Computed values

[ωB97M-V//ωB97X-D3(BJ)] the gas-phase dissociation S(NH2)2⁺ → H2NS⁺ + NH2 (remark: not checked against measurements): dissociation energy at 0 K = 3.18 eV
[rev-vdW-DF2 on r²SCAN+rVV10 geometries] one Ti atom on unsupported 1H-MoS₂ monolayer at 6% biaxial tensile strain with a closest pair of S vacancies split between the two faces (remark: the same calculation in r2SCAN+rVV10 missed its lab check; the saddle is unconfirmed): energy relative to the free atom (at the transition state for passing through) = -4.82 eV, energy relative to an adatom on the pristine sheet (at the transition state for passing through) = -1.51 eV
[transition-state theory on r²SCAN+rVV10] Si(001) surface with a 2×1 surface unit cell and H termination, reaction Si3H8(g) + H* → Si2H5* + SiH4(g) (exchange with a surface group; the molecule's Si atom gives one of its own H atoms to the leaving group, and takes the surface's) at a surface Ge atom next to Si, 2.36 nm² simulation cell (remark: not checked against measurements): log10 of the rate constant of crossing the barrier in s⁻¹ (from the adsorbed state, 800 °C) = 4.6, log10 of the rate constant of crossing the barrier in s⁻¹ (from the adsorbed state, 1000 °C) = 5.9
[RPBE//r²SCAN+rVV10] pristine Ru(0001), H2O adsorbed on a full inhibitor layer of butylphosphonic acid (bound by BuPO3H2 → PC4H10O3* + ½ H2; 5.7 per nm²), 1.57 nm² periodic slab model (remark: r2SCAN+rVV10 missed its lab check on layers' densities and losses; includes a rearrangement of the surface): molecular adsorption energy (negative if bound) = -0.47 eV
[DFT (PBEsol)] Ta in Im-3m, C migration by the interstitial mechanism, path: the lowest for long-range travel: migration barrier = 1.61 eV
[rev-vdW-DF2] bilayer InSe (parallel, AbbA BccB → AbbA CaaC sliding), +2% equibiaxial strain, bottom-up stacking notation, uppercase anions (remark: not checked against measurements): lattice constant (fixed at the lone layer's with this strain) = 4.115 Å, change in the electrostatic potential step (vacuum above minus below) = -6.9 mV, switchable 2D polarization (half the magnitude of the change in the vertical dipole per area) = 0.031 pC/m, 2D elastic constant C11 of one layer = 45.7 N/m, 2D elastic constant C12 of one layer = 10.5 N/m
[DFT (PBEsol)] interfacial Ti in the Cu(111)/bcc-Ta(110) coincidence-lattice supercell, areal solute density 1/0.78 nm⁻², commensurate 14:10 surface cells, θ = 10.2°, ε(Ta) = 3.1%, -2.7% (remark: the same calculation in r2SCAN missed its lab check; an idealized interface, with no sites tried inside the Ta; the conductor would break within itself first): Rice-Wang change in the work of separation per solute atom (negative if embrittling) (solute on the Ta fracture surface) = 1.01 eV
[DFT (r2SCAN)] Si (Fd-3m) with In on 1.56% of the Si sites (7.7×10²⁰ cm⁻³), periodic array of neutral dopants, at the undoped r2SCAN lattice (remark: the same calculation in HSE06 missed its lab check): change from spin-orbit coupling in the optical effective mass (undoped host with as many holes in rigid bands) = 2 %
[ωB97M-V//r²SCAN+rVV10] dried a-SiO₂ with strained, exposed Si sites and 1.4 free OH/nm², reaction O-H* + B2H6 → O-B2H5* + H2, 1.45 nm² periodic slab model (remark: not checked against measurements; one patch of a glass that a learned potential made; other bonds change too; the gaseous product is hardly bound there; the slab has a lower form): reaction energy (from the separated reactants to the adsorbed products) = 0.04 eV
[r²SCAN-D4//ωB97X-D3(BJ)] gas-phase dissociative ionization e⁻ + SnCl2(thf) → SnCl2⁺ + THF + 2 e⁻, thf: tetrahydrofuran (remark: not checked against measurements): thermochemical threshold energy at 0 K = 10.70 eV
[r²SCAN+rVV10 on rescaled rev-vdW-DF2 geometries] Sb in place of one Pd atom 1.9 Å below the Pd(100) surface (remark: the same calculation in rev-vdW-DF2 missed its lab check on pure metals): substitution energy (Sb taken from gaseous SbH3 minus 3/2 H2, Pd returned to solid Pd) = -3.61 eV, segregation energy (from the like site 3.9 Å deep, negative if this site is favored) = -0.09 eV
[scalar-relativistic ωB97M-V] isolated system of one neutral chlorine atom and one neutral yttrium atom, b = 0 trajectory on the lowest electronic state found, as a function of relative translational energy (remark: not checked against measurements): distance of closest approach (at 1000 eV) = 0.538 Å, distance of closest approach (at 3000 eV) = 0.3655 Å
[HISS] a Ga vacancy near the interface of Al2O3 on GaN(0001), 3.4 Å into the GaN from interface 1, the Ga face, (0001), of GaN against Al2O3, at a site bonded to 4 N (remark: one site in one model; a metastable level in HSE06; not converged with the cell's size; the same calculation in HSE06 missed its lab check): transition level above valence band of GaN (-2/-3) = 2.06 eV
[DD-PBE0 on HSE06 geometries] diamond cubic silicon in Fd3̄m, Scᵢ, charge +1, spin 1, about C3v symmetry, nucleus: Si with 4 Si at 2.31 to 2.44 Å and 1 Sc at 2.55 Å, 2.55 Å from the atom with the most spin (remark: the ground state is unsure; the isotropic part lacks core polarization): isotropic ²⁹Si hyperfine coupling a = 5.48 MHz, axial ²⁹Si hyperfine coupling b (A∥ = a + 2b) = 0.23 MHz
[hybrid DFT (HSE06)] BaAg₂ in P6/mmm, DFT-r2SCAN optimised crystal structure: ballistic conductance per area (across the (0001) plane) = 0.236 ×10¹⁵ S/m², ballistic conductance per area (across the (10-10) plane) = 0.357 ×10¹⁵ S/m², ballistic conductance per area (across the (11-20) plane) = 0.358 ×10¹⁵ S/m², ballistic conductance per area (across the (10-11) plane) = 0.335 ×10¹⁵ S/m²
[LAK + Boltzmann transport with a constant mean free path] hexagonal WC in P-6m2, r2SCAN structure (remark: not checked against measurements): transverse orbital magnetoresistance Δρ/ρ (averaged over three axes, with field times mean free path at 100 T nm) = 0.71 %, transverse orbital magnetoresistance Δρ/ρ (averaged over three axes, with field times mean free path at 1000 T nm) = 43 %, longitudinal orbital magnetoresistance Δρ/ρ (averaged over three axes, with field times mean free path at 100 T nm) = 0.033 %, longitudinal orbital magnetoresistance Δρ/ρ (averaged over three axes, with field times mean free path at 1000 T nm) = 0.85 %
[optB88-vdW//rev-vdW-DF2] reaction IrCl₃* + Al* → IrCl₂* + AlCl* on the Ir(111) surface (remark: this method puts whole depositions too far uphill; a bond is so stretched that an adsorbate may be little more than its pieces): reaction energy (each species adsorbed separately) = -1.34 eV
[DFT (r2SCAN)] ZnO (P63mc) with In on 6.25% of the Zn sites (2.6×10²¹ cm⁻³), periodic array of neutral dopants, at the undoped r2SCAN lattice, site symmetry 3m (remark: not checked against measurements): mean nearest-neighbor distance of In = 2.070 Å, shortest nearest-neighbor distance of In = 2.065 Å, longest nearest-neighbor distance of In = 2.083 Å, displacement of In from the lattice site = 0.00 Å, mean nearest-neighbor distance of the replaced atom in the undoped host = 1.973 Å
[r²SCAN+rVV10] Al substituting for W in free-standing monolayer 2H-WSe₂ (remark: such values missed their lab check): transition level above valence band (+1/0) = -0.12 eV, transition level below conduction band (+1/0) = 1.82 eV, transition level relative to the vacuum level (+1/0) = -5.46 eV, transition level above valence band (0/-1) = 0.95 eV, transition level below conduction band (0/-1) = 0.75 eV, transition level relative to the vacuum level (0/-1) = -4.39 eV
[DFT (r2SCAN)] F at the coincidence interface of Mo(110) with Ti-terminated TiN(111), one solute atom per 0.98 nm², matched at 14:13 surface cells, rotated by 0.8°, TiN strained by 0.2% and -2.7% (remark: not checked against measurements; an idealized interface, with no sites tried inside the TiN): segregation energy from a substitutional site in bulk Mo (negative if bound) (most stable site) = -3.04 eV
[CCSD(T)//PBE0-D3(BJ)] gas-phase reaction NH2CH2CH2NH2 → 2 CH2NH2 (remark: not checked against measurements): reaction enthalpy at 298 K = 317.2 kJ/mol
[one-shot HSE06 on r²SCAN+rVV10 orbitals and geometries] slab model of the monoclinic ZrO₂ (110) surface (P21/c, free-standing, 8 cation layers), each surface carrying 1 added H₂O per 39 Å² (remark: this method missed its lab check; sensitive to the arrangement of H; the k-mesh can miss a band edge): ionisation energy (from the bulk band edge, mean of both faces) = 7.61 eV
[ωB97M-V//ωB97X-D3(BJ)] gas-phase fragmentation of precursor ion W(C₆H₆)(CO)₃⁺ to product ion W(C₆H₆)(CO)₂⁺ and neutral CO (remark: not checked against measurements; far from the other functionals): dissociation energy at 0 K = 2.05 eV
[LAK on r²SCAN geometries] In-Ga-Zn oxide (amorphous, 5:1:6 metal atomic ratio), O atom (bonded to 2 In and 2 Zn; to 3 In and 1 Zn without the defect; 2.24 Å from the defect) at an O vacancy (charge +2; the missing O was bonded to 2 In and 2 Zn; nearest metals Zn at 2.0 Å, Zn at 2.4 Å, In at 2.4 Å, In at 2.7 Å and Zn at 3.0 Å) (remark: such values missed their lab check; a learned potential made the glass): quadrupole coupling C_Q of ¹⁷O = 1.71 MHz